Computed values

Pd₂Ni₆N (Fm3̄m), (111) facet, 16.9-Å-thick slab
functional: r²SCAN+rVV10
density of states within about 0.2 eV of the Fermi level: 1.247 states/eV per atom

CsRbHCl (R3m), (112̄0) facet, 4.5-Å-thick slab
functional: HSE06
calculated smallest direct gap: 3.711 eV

GdPdSb (P6₃mc)
functional: r2SCAN
density of states within about 0.2 eV of the Fermi level: 0.114 states/eV per atom
spin polarisation near the Fermi level: 58.38 %
largest spin moment on one atom: 7.086 μB

chalcopyrite-type zinc germanium phosphide, Nb incorporated on the Ge sublattice, site fraction 1/8
functional: DD-RSH-CAM
remark: doubtful
calculated widest gap near the Fermi level: 0.895 eV
measured: undoped ZnGeP2 (chalcopyrite, I-42d): band gap = 2.2 eV (298 K)

bridgmanite (magnesium metasilicate) (Pnma), Se incorporated on the O sublattice (4-fold site), site fraction 1/24
functional: HSE06
calculated widest gap near the Fermi level: 5.462 eV
calculated gap between filled and empty levels: 5.462 eV
measured: undoped MgSiO3 (enstatite, Pbca): band gap = 8.8 eV (300 K, normal-incidence specular reflectance)

Ta2NbWS8 (Pmm2), neutral W-on-Ta antisite (site 2 of 2), 24-atom cell
functional: r²SCAN+D3(BJ)
mean outward shift of the defect site's first shell of neighbours: -0.029 Å
largest shift of a host atom: 0.081 Å

SrY2Ag2Al7 (C2/m)
functional: r²SCAN+SOC
density of states within about 0.4 eV of the Fermi level: 0.380 states/eV per atom

SrCuTaS4 (P21/m), Mg substituting for Cu, 1 in 4
functional: optB88-vdW
net spin moment of the cell: 0.999 μB
largest spin moment on one atom: 0.437 μB

Ag₃In (C2/m), neutral Ag vacancy (site 1 of 3), calculated in a cell of 32 atoms
functional: HSE06
density of states within about 0.4 eV of the Fermi level: 0.283 states/eV per atom

Mo3VS6Se2 (P-6m2), Cl substituting for S (site 2 of 3), 1 in 18
functional: rVV10
lattice constant a: 3.253 Å
lattice constant c: 25.02 Å
mean distance from the doped site to its 3 nearest neighbours: 2.560 Å
change in volume per atom: 0.057 %

Sn₄Si₄C₃Ge₅ (P1), Sb incorporated on the Si sublattice (site 1 of 4), site fraction 1/8
functional: HSE06
substitution energy: 0.31 eV

HfIrCoIn (F4̄3m), (110) facet, 4.5-Å-thick slab
functional: HSEsol
remark: doubtful: it includes the strain energy of another functional's geometry
surface energy: 2.08 J/m2